Calculated properties

- 1T-chromium ditelluride, ultrathin sheet, 4 layers thick: r2SCAN+rVV10 work function 5.57 eV
- manganese(II) molybdate (MnMoO4) (space group P2/c), (001) slab, t_film = 7.1 Å: LDA (remark: not the ground state) work function 5.21 eV